Computed values

r2SCAN+rVV10 gives the reaction SiHCl3(g) + H* → SiHCl2* + HCl(g) (exchange with a surface group; the two bonds swap partners) at a surface Si atom on H-covered Si(111) (1.15 nm² cell) a Si-Si distance at the transition state (a bond that the reaction forms) of 2.60 Å, a Cl-H distance at the transition state (a bond that the reaction forms) of 1.75 Å, a Si-Cl distance at the transition state (a bond that the reaction breaks) of 2.66 Å, a Si-H distance at the transition state (a bond that the reaction breaks) of 1.78 Å and a lower bound on the transition state's imaginary frequency of 701 cm-1.